Calculated properties

According to r²SCAN, W2MoSi5C8 in R3m has a heat of formation of 0.09 eV atom⁻¹.
According to GGA-PBEsol, Li3AcBi2 in P-3m1 has a lowest optical-branch frequency at the BZ center (negative for an imaginary mode) of 61.63 cm⁻¹.
At the GGA-PBEsol level, La2O2Cl5 in Cmmm shows a theoretical density of 1.858 g/cm^3, an average nearest-neighbor distance ⟨d_NN⟩ of 2.354 Å, an a-axis lattice constant of 9.811 Å, a unit cell dimension b of 20.74 Å, a c of 4.279 Å and a mean distance d_avg of the 2 nearest atoms from the La site of 2.139 Å.
At the optB86b-vdW level, Hf3Sn2 in P4/mbm shows a heat of formation of -0.35 eV atom⁻¹.
According to GGA-PBEsol, Na2CdGeS4 in Pmn2_1 has a computed direct gap E_g,dir of 1.706 eV.
According to r2SCAN+SOC, La3Al4Ge2 in C2/m has a heat of formation of -0.71 eV atom⁻¹.
At the r²SCAN level, cubic perovskite BaSiO3 in Pm-3m shows a m_e* of 0.25 m_0.
According to AM05, GaBiS4 in Cmmm (remark: doubtful: it includes the strain energy of another functional's geometry) has a heat of formation of 0.05 eV atom⁻¹.